AgCu(001) in Cmmm, 6.9 Å film by r2SCAN (remark: doubtful: the k-mesh, or the interpolation on it, may be too coarse) => electronic DOS in a window of about ±0.2 eV centered on the Fermi energy 0.225 states/eV per atom
Mg8Bi(100) in I4/mmm, 9.7 Å film by r2SCAN+D3(BJ) => electronic DOS in a window of about ±0.2 eV centered on the Fermi energy 0.418 states/eV per atom
Mg4ScSe5 in I4/mmm, (110) surface, 10.8 Å film by PBEsol => electronic DOS in a window of about ±0.2 eV centered on the Fermi energy 0.313 states/eV per atom
Sc5Au4In(101) in P4/mmm, 13.2 Å film by r2SCAN+SOC => electronic DOS in a window of about ±0.2 eV centered on the Fermi energy 0.644 states/eV per atom
BaIrIn2(001) in Cmcm, 12.1 Å film by r2SCAN+SOC => electronic DOS in a window of about ±0.2 eV centered on the Fermi energy 0.519 states/eV per atom
rock-salt PuSb(001), 9.2 Å film by HSEsol => electronic DOS in a window of about ±0.2 eV centered on the Fermi energy 0.104 states/eV per atom, spin polarization near the Fermi level 57.52 %, highest spin magnetic moment among all atomic sites 4.866 Bohr magnetons
Zr2Mo2C3(11-20) in R3m, 7.9 Å film by r2SCAN => electronic DOS in a window of about ±0.2 eV centered on the Fermi energy 0.602 states/eV per atom
RuSn4(010) in Ccce, 11.8 Å film by HSE06 => electronic DOS in a window of about ±0.2 eV centered on the Fermi energy 0.551 states/eV per atom
Co2CuSn4(10-11) in R-3m, 3.5 Å film by r2SCAN (remark: doubtful) => electronic DOS in a window of about ±0.2 eV centered on the Fermi energy 0.779 states/eV per atom
WCr in Imma, (001) surface, 8.5 Å film by BLYP => electronic DOS in a window of about ±0.2 eV centered on the Fermi energy 1.003 states/eV per atom
RhSb3S8 in R-3m, free-standing 2D crystal, 2 layers by LDA => electronic DOS in a window of about ±0.2 eV centered on the Fermi energy 0.506 states/eV per atom
Hf2Au3Cu in P4mm, (110) surface, 7.4 Å film by r2SCAN+rVV10 => electronic DOS in a window of about ±0.2 eV centered on the Fermi energy 0.458 states/eV per atom
CaNiRuGe2(100) in I-4m2, 8.0 Å film by PBEsol => electronic DOS in a window of about ±0.2 eV centered on the Fermi energy 0.504 states/eV per atom
CaNbRh2 in P4/mmm, (110) surface, 6.7 Å film by r2SCAN => electronic DOS in a window of about ±0.2 eV centered on the Fermi energy 0.841 states/eV per atom
Co4NiCu2 in R-3m, (11-20) surface, 6.2 Å film by r2SCAN => electronic DOS in a window of about ±0.2 eV centered on the Fermi energy 0.745 states/eV per atom, spin polarization near the Fermi level -62.86 %, highest spin magnetic moment among all atomic sites 2.020 Bohr magnetons
HfMoN in P4/nmm, (100) surface, 9.5 Å film by MS-B86bl => electronic DOS in a window of about ±0.2 eV centered on the Fermi energy 0.575 states/eV per atom
HfTa2Nb2(10-10) in R-3m, 10.9 Å film by HSE06 => electronic DOS in a window of about ±0.2 eV centered on the Fermi energy 0.878 states/eV per atom
AgCu9(101) in P4/mmm, 10.2 Å film by LDA => electronic DOS in a window of about ±0.2 eV centered on the Fermi energy 0.305 states/eV per atom
SrLaAu3 in Cmcm by PBEsol => electronic DOS in a window of about ±0.2 eV centered on the Fermi energy 0.524 states/eV per atom
VMn5Ga4 in P4/mmm, (110) surface, 6.0 Å film by r2SCAN (remark: doubtful) => electronic DOS in a window of about ±0.2 eV centered on the Fermi energy 0.579 states/eV per atom, spin polarization near the Fermi level -36.46 %, highest spin magnetic moment among all atomic sites 3.607 Bohr magnetons
Y2Al(001) in Pnma, 14.1 Å film by mBEEF => electronic DOS in a window of about ±0.2 eV centered on the Fermi energy 0.888 states/eV per atom
Zr8N3O2(110) in C2/m, 11.0 Å film by HISS => electronic DOS in a window of about ±0.2 eV centered on the Fermi energy 0.368 states/eV per atom
ScZrIrAg in F-43m by optB88-vdW => electronic DOS in a window of about ±0.2 eV centered on the Fermi energy 0.830 states/eV per atom, mean Fermi speed 3.199 10⁵ m/s
Y2Sc4Sn3O2(101) in I4/mmm, 12.8 Å film by r2SCAN+D3(BJ) => electronic DOS in a window of about ±0.2 eV centered on the Fermi energy 0.560 states/eV per atom